Crystal  Symmetry  Case  Theory  Remark  ¹⁴N nuclear quadrupole coupling constant [MHz]  EFG asymmetry parameter η
wurtzite AlN  P63mc  Ca on Al's site next to Li on Al's site, charge 0, spin 1/2, about C1 symmetry, nucleus: N with 1 N at 1.39 Å, 2 Al at 1.99 to 2.01 Å, 1 Li at 2.04 Å and 1 Ca at 2.48 Å, with the most spin  DFT-HSE06  the sign means little, as η is near 1  -3.89  0.91